DFT results

Task: estimate the PBEsol result for Sc<sub>3</sub>NiGa<sub>3</sub>Si<sub>2</sub> [#189] (remark: without LO-TO splitting).
Answer: highest-frequency Γ mode without LO–TO splitting 348 cm⁻¹